Simulation summary

r2SCAN+rVV10 gives one triplet O2 molecule in densified glassy SiO₂ (at one cell's lowest site, centred 2.8 Å from the nearest atom of the undisturbed glass, closest contact O to O 2.69 Å, at rest) (remark: the glass is a bond-switching model; the search can miss sites where the gas takes an electron or reacts) a sum of the net Bader charges of the molecule's atoms of -0.03 e, a fraction of the free-molecule spin retained on the molecule of 0.99, a bond length of the molecule of 1.224 Å, a Δr_max of the host atoms of 0.10 Å and a glass-network distortion energy ΔE_dist of 0.04 eV.